PBEsol+DMFT run on Fe14CoSi (space group Cmmm) finished: max. long-lived d moment (PM state) = 2.048 μB, largest instantaneous d-shell magnetic moment = 2.477 μB
PBEsol+DMFT run on ZnV2O4 (space group I41/amd) (remark: not the ground state) finished: max. long-lived d moment (PM state) = 1.913 μB, largest instantaneous d-shell magnetic moment = 2.137 μB
PBEsol+DMFT run on 1T-VS2 (space group P-3m1), tin replacing vanadium (Sn_{V}), 1 out of 9 finished: max. long-lived d moment (PM state) = 0.506 μB, largest instantaneous d-shell magnetic moment = 1.911 μB
PBEsol+DMFT run on NiSeS (space group R-3m), 2D sheet, thickness of 2 layers finished: max. long-lived d moment (PM state) = 0.144 μB, largest instantaneous d-shell magnetic moment = 1.101 μB, quasiparticle mass enhancement 1/Z = 1.246
PBEsol+DMFT run on Fe2Ir (space group Cmcm), (001) surface, slab thickness = 6.0 Å (remark: not the ground state) finished: max. long-lived d moment (PM state) = 2.114 μB, largest instantaneous d-shell magnetic moment = 2.573 μB
PBEsol+DMFT run on Mn2Pd7Sn3 (space group I4/mmm), neutral Pd vacancy (next to 8 Pd and 6 Sn), 24-atom cell finished: max. long-lived d moment (PM state) = 3.970 μB, largest instantaneous d-shell magnetic moment = 4.050 μB
PBEsol+DMFT run on rock-salt MnN, lead replacing manganese (PbMn), 1 out of 16 (remark: not the ground state) finished: max. long-lived d moment (PM state) = 3.909 μB, largest instantaneous d-shell magnetic moment = 4.058 μB
PBEsol+DMFT run on D019 Co3Pt, (0001) surface, slab thickness = 6.1 Å finished: max. long-lived d moment (PM state) = 1.428 μB, largest instantaneous d-shell magnetic moment = 1.845 μB, quasiparticle mass enhancement 1/Z = 3.826